Simulation summary

Formula, Symmetry, Case, Method, Remark, Result
GdAl2Si2, P-3m1, "Ca substituting for Gd, 1 in 6", SCAN+rVV10, -, N(E) within ~0.4 eV of EF 0.275 states/eV per atom; spin polarization near EF 10.49 %; M_tot per cell 36.39 μB; maximum local spin moment 6.956 μB
ScHfTaO6 (scandium hafnium tantalum oxide), P4_2nm, "neutral missing Sc atom, 36-atom supercell", DD-RSH-CAM, -, computed energy gap between occupied and unoccupied states 0.000 eV; M_tot per cell 3 μB; maximum local spin moment 0.553 μB
ordered Hg0.4Zn0.6Se0.4Te0.6(11-20), R3m, 4.3 Å thick film, BEEF-vdW, -, ionization potential 5.62 eV
In7P5As2, I-4m2, "Mg replacing In (site 2 of 4), 1 out of 14", vdW-DF2, doubtful: it includes the strain energy of another functional's geometry, ΔE_sub -0.56 eV
Y-Ni-Zn-Al compound Y3NiZn2Al3, P-62m, "neutral missing Y atom, pure-element reservoirs, 27-atom supercell", r2SCAN, -, defect formation energy 3.56 eV
Cd2Zn4S2TeSe3, C2, -, LDA, -, N(E) within ~0.4 eV of EF 0.054 states/eV per atom
lanthanum ferrite, R-3c, -, LDA+SOC, -, computed electronic band gap 0.00 eV
Sr-Cu-Zn compound Sr2Cu2Zn, Immm, -, HSE06, -, computed electronic band gap 0.00 eV
Sn3Sb4 (tin antimonide), P-43m, "neutral Sb-on-Sn antisite, Sb-rich limit, 28-atom supercell", PBEsol, -, defect formation energy 0.54 eV
lithium orthoniobate, Pmn2_1, -, PBEsol, -, formation energy from the elements -2.45 eV per atom
Ag-Zn compound Ag4Zn, C2/m, "Pt replacing Ag, 1 out of 24", r2SCAN, -, N(E) within ~0.4 eV of EF 0.263 states/eV per atom
gallium tantalate(010), Pbcn, 5.8 Å thick film, HISS, -, computed minimum direct energy gap 6.399 eV
V-W compound VW2, I4/mmm, "(001) facet, 9.2 Å thick film", LDA, -, surface energy per unit area 4.90 J m-2
NbNi7, P-6m2, "Cu substituting for Ni (site 3 of 3), 1 in 21", HSE06, -, N(E) within ~0.4 eV of EF 0.560 states/eV per atom
TaWMo3S10 (tantalum tungsten molybdenum sulfide), Cm, -, r²SCAN+D3(BJ), -, formation energy from the elements -1.09 eV per atom
LiLa2RuO6 (lithium lanthanum ruthenium oxide), C2/m, "Mn replacing Ru, 1 out of 4", r2SCAN, not the ground state, lattice parameter a 9.565 Å; unit-cell parameter b 5.471 Å; c-axis length 5.585 Å; average bond length at the dopant site (6 nearest neighbors) 1.896 Å; change in cell volume per atom -1.652 %
Hf3AlN (hafnium aluminum nitride), Cmcm, "Ru replacing Hf (15-fold site), 1 out of 18", r2SCAN, -, N(E) within ~0.4 eV of EF 0.459 states/eV per atom
Nb-Re-Mo compound Nb4ReMo, P2/m, -, PBEsol, -, N(E) within ~0.4 eV of EF 0.624 states/eV per atom
BaIn2Te4 (barium indium telluride), P4/nbm, "neutral missing Te atom, pure-element reservoirs, 28-atom supercell", HSE06, doubtful: it includes the strain energy of another functional's geometry, defect formation energy 1.98 eV
silver chromium thiophosphate, P2/c, "freestanding sheet, 1-layer-thick film", HSE03, not the ground state, maximum local spin moment 2.978 μB
Ir-Co-Pt compound Ir2CoPt, P4mm, "(110) facet, 7.6 Å thick film", PBEsol+DMFT, -, max. long-lived d moment (PM state) 1.068 μB; max. instantaneous d moment 1.733 μB; ratio of the quasiparticle effective mass to the band mass 1.614
MAX-phase Ta2GaC, -, "Si replacing C, 1 out of 8", HSE06, -, N(E) within ~0.4 eV of EF 0.321 states/eV per atom
filled skutterudite Co4SnSb12, -, "neutral missing Sb atom, pure-element reservoirs, 34-atom supercell", r2SCAN, doubtful, defect formation energy -1.27 eV
D03 Fe3Ga, Fm-3m, "Ge substituting for Ga, 1 in 8", rVV10, doubtful: it includes the strain energy of another functional's geometry, ΔE_sub 0.08 eV